Formula  Space group  Case  Functional  Remark  Result
Cs4O4Ru  I4/m, No. 87  (001) facet, 11.8 Å film  DFT-HSE06  not the ground state  mean distance to the nearest neighbour 2.256 Å; distance between the film's outermost nuclei 9.257 Å; shortest distance between two atoms 1.883 Å
Pt3Rb2S4  Fmmm, No. 69  (110) facet, 5.5 Å film  DFT-PBEsol  -  surface energy 0.83 J/m2
KGa  Pnma  -  DFT-r2SCAN  -  lattice constant a 10.03 Å; lattice constant b 4.466 Å; lattice constant c 6.410 Å
Hf3OP3Zr  Imma, No. 74  -  MACE-MPA-0 (machine-learned potential)  -  highest zone-centre vibration of the computed cell 348.2 cm⁻¹
KHSeO3  P-1  Cl substituting for O (next to 1 H and 1 Se), 1 in 12  mBEEF  -  net spin moment of the cell 1 μB; largest spin moment on one atom 0.380 μB
BaCu  R-3m, No. 166  La on the Ba site (La_Ba), 1 in 14  DFT-HSE06  -  density of states within about 0.4 eV of the Fermi level 0.663 states/eV per atom
As4Ga2SiZn  I-42m, No. 121  -  rVV10  -  bulk modulus 62 GPa
As3Ga5PSb  Imm2, No. 44  -  SevenNet-0 (machine-learned potential)  -  elastic Debye temperature 250.9 K
Cu13Pd2  P-1, No. 2  Ag on the Pd site (Ag_Pd), 1 in 4  r2SCAN+SOC  -  density of states within about 0.4 eV of the Fermi level 0.300 states/eV per atom
silver nitrate  R-3c, No. 167  Cu on the Ag site (Cu_Ag), 1 in 6  r2SCAN+D4  -  calculated widest gap near the Fermi level 0.918 eV; calculated gap between filled and empty levels 0.918 eV
BRh6Sc2  Fm-3m, No. 225  -  DFT-r2SCAN  -  lattice constant a 7.965 Å; density 9.442 g/cm³; mean distance to the nearest neighbour 2.227 Å; shortest distance between two atoms 2.058 Å
Ga2PSb  Cm, No. 8  (010) facet, 6.1 Å film  DFT-PBEsol  -  electron affinity 4.89 eV